## O at an interstitial site in amorphous In-Ga-Zn oxide (In:Ga:Zn = 2:1:2 at. ratio), at a site where it rests at charge 0 as a peroxide ion, with O bonded to Ga at 1.93 Å, In at 2.32 Å, In at 2.50 Å, and O bonded to Ga at 1.99 Å, Zn at 2.05 Å, Fermi level at the conduction band minimum, against ½O2
DD-PBE0 results
remark: a learned potential made the glass; not checked against measurements, and a related check on crystals missed; a single hole may be bound too weakly; one site in one model; includes a lasting rearrangement of the glass
formation energy of the defect in the -1 charge state: 0.31 eV

## Hf(OMe)4 adsorbed on amorphous Si3N4 with 4.3 NH2 and 4.3 NH per nm², coverage 0.86 × 10¹⁴ cm⁻², molecular state
RPBE-D3//r²SCAN+rVV10 results
remark: not checked against measurements; one small patch, and a learned potential made the glass; counts from the monomer, though the vapour can be largely dimers; the surface is metastable, as it has a lower form
adsorption energy (negative if bound): -1.94 eV

## the aqueous oxidation of the Ge-Si bond of GeH2(SiH3)-SiH3 (a cluster model of SiGe) by Cl2, 3 further explicit waters, etchant at 1 mol/L, one-step oxidation
B3LYP-D4/C-PCM results
remark: this method missed its lab check; ωB97M-V's barriers for Ge and SiGe are far above those from measured etch rates
Gibbs free energy at 25 °C of the upper point relative to the lower point (points taken from the ωB97M-V barrier): 83.0 kJ/mol

## amorphous InGaZnO4 of low density (4.75 g/cm³), O atom (bonded to 2 In, 1 Ga and 1 Zn; 3.42 Å from the defect) at an O vacancy (charge 0; the missing O was bonded to 1 In and 2 Ga; nearest metals Ga at 1.5 Å, In at 1.9 Å, Ga at 2.7 Å, Zn at 3.2 Å and Zn at 3.3 Å)
HSE06 on r²SCAN geometries results
remark: such values missed their lab check; a learned potential made the glass
electric quadrupole coupling constant C_Q of the O-17 nucleus: 3.96 MHz

## rutile GeO<sub>2</sub>, Ge-site Al, charge 0, spin 1/2, about Cs symmetry, nucleus: O with 3 Ge at 1.87 to 1.93 Å, 2.65 Å from the atom with the most spin, mean of 2 alike
HSE06 results
isotropic part of the ¹⁷O hyperfine tensor: -1.47 MHz
b(¹⁷O) in A∥ = a + 2b: -3.92 MHz
oxygen-17 quadrupole coupling constant (QCC): 7.58 MHz
asymmetry parameter η: 0.06
spin density integrated over the atom's Voronoi cell: 0.018 electrons
p contribution to the site's PAW-sphere spin magnetisation: 0.017 electrons

## gaseous ZrCpBr⁺, doublet, cation of: bromo(cyclopentadienyl)zirconium
ωB97X-D3(BJ) results
Zr Hirshfeld charge: 0.89 e
net Hirshfeld charge on the C₅H₅ ligand: 0.23 e
Br Hirshfeld charge: -0.12 e
Hirshfeld spin population on the Zr atom: 0.87
total Hirshfeld spin population of the C5H5 fragment: 0.12
Hirshfeld spin population on the Br atom: 0.01

## Cr(CO)6 adsorbed on bare Rh(111), coverage 1.01 per nm², reacted: split into CrC4O4 (on Rh) and 2 × CO (on Rh), 2 Cr-C bonds opened
rev-vdW-DF2 results
remark: the same calculation in r2SCAN+rVV10 missed its lab check; other products may be lower
reactive adsorption energy from the gas (negative if exothermic): -3.86 eV

## freestanding ZrO<sub>2</sub> membrane with (001) faces and 6 cation layers, derived from the tetragonal P42/nmc polymorph, orientation given in the axes of a 3.6 × 3.6 × 5.2 Å cell, both faces clean
r²SCAN+rVV10 results
remark: not checked against measurements
mean Bader charge of the cations in cation layer 1, counted inward from the surface and averaged over the two faces: 2.60 e
mean Bader charge of the cations in cation layer 2, counted inward from the surface and averaged over the two faces: 2.67 e
mean Bader charge of the cations in cation layer 3, counted inward from the surface and averaged over the two faces: 2.68 e

## hexagonal Ti<sub>5</sub>Si<sub>3</sub> in #193, Ti-site Zn, lowest-energy inequivalent site
PBEsol on r²SCAN geometries results
remark: not checked against measurements
heat of solution of zinc (references: bulk Zn and bulk Ti): 1.76 eV

## amorphous SiO<sub>2</sub> with 4.1 OH/nm², reaction O-[C4H12NSi]* + WF6 → O-WF5* + [C4H12NSi]F at a full inhibitor layer of bis(dimethylamino)dimethylsilane (bound by SiMe2(NMe2)2 + H* → SiC4H12N* + C2H7N; 2.1 per nm²), A = 1.45 nm², P = 10 Pa
transition-state theory on rev-vdW-DF2//r²SCAN+rVV10 results
remark: not checked against measurements; one patch of a glass that a learned potential made; the slab has a lower form; with estimated vibrations
log k (base 10, k in s⁻¹) for the surface reaction from the adsorbed state at 400 °C: -1.7

## clean ruthenium (0001) surface, reaction [C6H17N2Si]* + TiCl4 → Cl* + [C6H17N2Si]TiCl3* at a full inhibitor layer of bis(dimethylamino)dimethylsilane (bound by SiMe2(NMe2)2 → SiC6H17N2* + ½ H2; 1.9 per nm²), A = 1.57 nm², P = 10 Pa
transition-state theory on optB88-vdW//r²SCAN+rVV10 results
remark: not checked against measurements; from a constrained structure, not a true saddle; the adsorbed precursor is ionized, so this holds only at about one per cell; the product can fall back, so it assumes a further step that takes 1 s; with estimated vibrations
log10 of net reaction events per site per second at 150 °C, disregarding competing reactions: -5.4
log10 of net reaction events per site per second at 250 °C, disregarding competing reactions: -6.8
log10 of net reaction events per site per second at 350 °C, disregarding competing reactions: -7.7

## one In atom filling a single Ti vacancy 1.3 Å beneath the Al-terminated (110) facet of Al<sub>3</sub>Ti, In does not stay on-site when relaxed
BEEF-vdW on rescaled rev-vdW-DF2 geometries results
remark: the same calculation in rev-vdW-DF2 missed its lab check on pure metals; not fully relaxed
formation energy of substitutional In at the Ti site relative to InH<sub>3</sub>(g) − 3/2 H<sub>2</sub>(g) and Ti(s): -0.20 eV
segregation energy E<sub>seg</sub> with respect to the same type of site at a depth of 4.0 Å (negative if this site is favoured): -0.53 eV

## amorphous HfO<sub>2</sub> with 6.7 OH/nm², reaction SiMe3(OMe) → SiMe3* + OMe* (with further changes of bonds; SiMe3(OMe) = methoxytrimethylsilane), A = 1.19 nm², P = 10 Pa
transition-state theory on rev-vdW-DF2//r²SCAN+rVV10 results
remark: this method missed its lab check on sticking probabilities; a lower path may exist; one patch of a glass that a learned potential made; other bonds change too; the product can fall back, so it assumes a further step that takes 1 s; with estimated vibrations
log10 of net reaction events per site per second at 150 °C, disregarding competing reactions: -7.7
log10 of net reaction events per site per second at 250 °C, disregarding competing reactions: -6.9
log10 of net reaction events per site per second at 350 °C, disregarding competing reactions: -6.8
log10 of net reaction events per site per second at 450 °C, disregarding competing reactions: -7.9

## InGaZnO4 (R3m) with Lu on 11.1% of the In sites (1.4×10²¹ cm⁻³), crystal with Ga and Zn in separate layers, periodic array of neutral dopants, at the undoped r2SCAN lattice, no spin-orbit coupling
HSE06 on r²SCAN geometries results
remark: not checked against measurements
number of free carriers per dopant atom in the host bands: 0.00
calculated bandgap of the undoped material: 2.995 eV
calculated E<sub>g</sub> between filled and empty bands (doped supercell, sampled k-points): 3.122 eV

## gaseous NI2, name: nitrogen diiodide
r²SCAN-D4//ωB97X-D3(BJ) results
remark: not checked against measurements
first vertical ionization energy: 8.80 eV
vertical EA: 1.88 eV
adiabatic EA with the anion optimized to a complex of weakly interacting fragments: 2.47 eV
VDE (fragmented anion, loosely held together): 3.66 eV

## β-Ga2O3 in C2/m, Cr on Ga's site, charge +2, spin 1/2, on the Ga site with 4 O at a mean 1.84 Å, about Cs symmetry, nucleus: O with 1 Cr at 1.71 Å and 2 Ga at 1.92 to 2.13 Å, 1.71 Å from the atom with the most spin, mean of 2 alike
r²SCAN on HSE06 geometries results
remark: the sign means little, as η is near 1
oxygen-17 quadrupole coupling constant (QCC): 2.98 MHz

## isolated system of one neutral aluminum atom and one neutral thallium atom, lowest-lying state found, measured from the free-atom dissociation limit
scalar-relativistic CCSD(T) results
remark: not checked against measurements
interaction energy at a separation of 0.6 Å: 872.9 eV
interaction energy at a separation of 0.7 Å: 525.5 eV
interaction energy at a separation of 0.8 Å: 332.5 eV
interaction energy at a separation of 0.9 Å: 212.3 eV

## interstitial H near the interface of SiO2 on Si(001) under 1.5% biaxial tension, depth 8.2 Å in Si (interface 1), bonded to 2 Si in charge state +1 and to 1 Si in charge state -1
r²SCAN results
remark: one site in one model; the same calculation in HSE06 missed its lab check
effective correlation energy U for defect charge q = 0: 0.11 eV

## hydrogenated amorphous silicon carbide (SiC:H) with 42% H (modelled as Si40C44H60), one Kr atom
transition-state theory on rev-vdW-DF2 on r²SCAN+rVV10 geometries results
remark: not checked against measurements; the glass is a bond-switching model; uncertain by an order of magnitude or more; a real film may be far more permeable
common logarithm of the infinite-dilution permeability in mol m⁻¹ s⁻¹ Pa⁻¹ at T = 25 °C (median of 5 supercells): -61.5
common logarithm of the infinite-dilution permeability in mol m⁻¹ s⁻¹ Pa⁻¹ at T = 200 °C (median of 5 supercells): -44.1
common logarithm of the infinite-dilution permeability in mol m⁻¹ s⁻¹ Pa⁻¹ at T = 400 °C (median of 5 supercells): -35.2

## bare Cu(100) substrate, ordered monolayer of the carboxylic acid C12H24O2 (R-COOH → RCOO* + ½ H2, R = undecyl), surface density 4.51 molecules per nm², 2 in each cell
rev-vdW-DF2 results
remark: this kind of calculation missed its lab check; such changes were mostly too negative
coating-induced work function change: -0.76 eV

## P-4m2 Si<sub>3</sub>Ge with 7.5×10²⁰ Ga atoms/cm³ occupying 2.08% of the Si positions, ordered alloy, periodic array of neutral dopants, site beside 2 Si and 2 Ge, at the undoped r2SCAN lattice, site symmetry mm2, no spin-orbit coupling
HSE06 on r²SCAN geometries results
remark: this method missed its lab check; another form is close in energy, and other methods may prefer it
m*<sub>h</sub>,opt: 0.345 m_e
ħω_p: 1.73 eV

## the aqueous cleavage of the Ge-S bond of Ge(OH)3-SGeH3 (a cluster model of sulfur-passivated germanium) by HF2⁻, 3 further explicit waters, etchant at 1 mol/L, associative path
r²SCAN-D4/SMD//B3LYP-D4 results
remark: this method missed its lab check; the change with temperature is unreliable
log₁₀(k<sub>TST</sub>/s⁻¹) per bond (80 °C, [etchant] = 1 M): 3.8

## gaseous TiF3(PH3), name: trifluoro(phosphine)titanium
ωB97M-V//ωB97X-D3(BJ) results
remark: not checked against measurements
adiabatic ionization potential: 7.48 eV

## surface step cyclo[CH(SiH<sub>2</sub>)CHCHCHCH]* → (Cp)* + SiH<sub>2</sub>* on the Si-terminated C54-TiSi<sub>2</sub>(111) surface
harmonic transition-state theory on r²SCAN+rVV10//rev-vdW-DF2 results
remark: the same calculation in rev-vdW-DF2 missed its lab check on barriers; the surface itself rearranges
log10 of the reverse rate constant in s⁻¹ at 300 °C, per site at unit coverages: 6.0